DFT results

GaInNi4Ti6 in I4/mmm, #139 was studied in HISS, where its atomic volume equals 15 Å^3/atom. AlGaAsSb in Cc was studied in MACE-MPA-0 (machine-learned potential), where its atomic volume equals 26 Å^3/atom. Ca2O2Br2Cl in Cm, #8 was studied in PBEsol, where its polycrystalline transverse sound velocity equals 1.929 km/s and its Debye temperature from elastic constants equals 229.1 K. Cu3N (cuprous nitride) in P6322, #182 was studied in r2SCAN, where its frequency of the lowest Γ-point optical mode (negative values denote imaginary frequencies) equals -57.02 cm-1. TiZrHfSSe5 in P1, #1 was studied in r²SCAN+D3(BJ), where its volumetric mass density equals 5.763 g/cm3, its ⟨d_NN⟩ equals 2.540 angstrom, its cell parameter a equals 6.103 angstrom, its lattice constant b equals 6.364 angstrom, its lattice parameter c equals 6.373 angstrom and its average distance between Hf and its 6 nearest neighbours equals 2.634 angstrom. K3CsH4 in I4/mmm, #139 (+2.4% biaxial strain in the (001) plane, other dimensions held) was studied in r2SCAN (remark: without LO-TO splitting), where its top zone-centre optical mode equals 696 cm-1. Na4BaAs2 in R-3m was studied in MVS, where its m_e* equals 0.18 m_0. Bi2SnIn2 in C2/m, #12 (+0.5% biaxial strain in the (100) plane) was studied in PBEsol, where its frequency of the lowest Γ-point optical mode (negative values denote imaginary frequencies) equals 20.54 cm-1. Within HSE06, GeSi6C in R3m, #160 (at 5 GPa) is found to have a theoretical bandgap energy of 0.0 eV. Sn3Ge2C in I-4m2 was studied in r2SCAN, where its atomic volume equals 24 Å^3/atom. Within PBEsol, MgSiPAs in I212121, #24 is found to have a heat of formation of -0.3 eV/atom. BiCa2Sb2 in Immm, #71 was studied in HISS (remark: without LO-TO splitting), where its top zone-centre optical mode equals 183 cm-1. TiGe3 in I4/mmm, #139 was studied in WC, where its electronic density of states near the Fermi level (within about 0.2 eV) equals 0.611 states/eV per atom and its avg. Fermi velocity v_F equals 4.596 10⁵ m/s. LiCuS in P63/mmc was studied in LDA, where its atomic volume equals 14 Å^3/atom. Within PET-OMAD-S (machine-learned potential), Cu2BeGeSe4 in I-42m, #121 is found to have a bulk modulus of 70 GPa. CdNaRbTe2 in I-4m2, #119 was studied in SevenNet-0+D3(BJ) (machine-learned potential), where its frequency of the lowest Γ-point optical mode (negative values denote imaginary frequencies) equals 46.25 cm-1.